| compound | space group | case | theory | remark | result |
|---|---|---|---|---|---|
| K2CdCl4 | C2/m, No. 12 | - | r2SCAN | - | bulk modulus K 21 GPa |
| VNi | P4/mmm, No. 123 | under uniaxial strain of +1% in the [001] direction, other dimensions fixed | PBEsol+DMFT | - | long-time d-shell moment in the paramagnet (maximum over sites) 0.245 μB; maximum short-time (τ = 0) d-shell moment 1.915 μB; mass enhancement factor 1.402 |
| BeCd5S6 | P3m1, No. 156 | - | HSE06 | - | crystal density 4.450 g/cm3; average nearest-neighbor distance 2.439 Å; lattice parameter along the a axis 4.046 Å; cell parameter along the c axis 20.09 Å; avg. 1NN shell distance (S site) 2.489 Å |
| Ga3AlPBi3 | Pmm2, No. 25 | - | r2SCAN+SOC | - | volume 28.9 Å3/atom |
| W3VS8 | P-6m2, No. 187 | - | BEEF-vdW | doubtful: it includes the strain energy of another functional's geometry | formation enthalpy -0.85 eV per atom |
| La6Sb3PSe2 | C2/m, No. 12 | - | PBEsol | - | DOS near EF (about ±0.4 eV) 0.368 states/eV per atom; G_Hill 36.06 GPa; Young's modulus (Voigt–Reuss–Hill average) 91.57 GPa; Voigt-Reuss-Hill Poisson ratio ν_VRH 0.270; speed of sound (longitudinal, polycrystalline) 4.246 km s⁻¹; polycrystalline transverse sound velocity 2.384 km s⁻¹ |
| NiRu4Al5 | P3m1, No. 156 | - | r2SCAN | - | volume 13.8 Å3/atom |
| FePd2Cu | I4/mmm, No. 139 | parallel (FM) spin order | PBEsol | - | volume 13.2 Å3/atom |
| Rb2Sb2SSe3 | P1, No. 1 | - | MACE-MPA-0 (machine-learned potential) | - | bulk modulus K 12 GPa |
| Ba2BO3Br | P321, No. 150 | - | AM05 | - | volume 25.1 Å3/atom |
| Ag2GeTe3 | Cmc21 | - | CHGNet 0.3.0 (machine-learned potential) | doubtful: it relaxed to a cell whose proportions differ from the given one's by over 8% | volume 31.3 Å3/atom |
| MgY2Zn2Cd2 | P1, No. 1 | - | PBEsol | - | formation enthalpy -0.31 eV per atom |
| GaAlBSb3 | Cm, No. 8 | - | PBEsol | - | volume 24.8 Å3/atom |
| MnCu4S5 | I-4, No. 82 | +1% (001) biaxial strain | PBEsol | - | DOS near EF (about ±0.2 eV) 0.441 states/eV per atom; spin polarisation of the electronic states near the Fermi level 40.95 %; largest local spin magnetic moment μ_spin 1.591 μB; strain energy 0.837 meV per atom; mean biaxial stress (tension positive) 0.806 GPa |
| ZrCdAl2 | P4/mmm, No. 123 | - | r2SCAN | - | bulk modulus K 104 GPa |
| V3HfSSe7 | Cm, No. 8 | - | r2SCAN+rVV10 | - | volume 21.3 Å3/atom |